Compound & Case & Method & Remark & Base-10 logarithm of the forward reaction rate constant (s⁻¹) from the adsorbed complex at 100 °C & Base-10 logarithm of the forward reaction rate constant (s⁻¹) from the adsorbed complex at 200 °C & Base-10 logarithm of the forward reaction rate constant (s⁻¹) from the adsorbed complex at 300 °C & Base-10 logarithm of the forward reaction rate constant (s⁻¹) from the adsorbed complex at 400 °C \\
\hline
α-cristobalite SiO2(101) with 4.9 single silanols per nm² & reaction OH* + tBuOH → OtBu* + H2O (surface group's replacement), 1.63 nm² cell & transition-state theory on rev-vdW-DF2//r²SCAN+rVV10 & not checked against measurements & -5.8 & -1.9 & 0.6 & 2.4 \\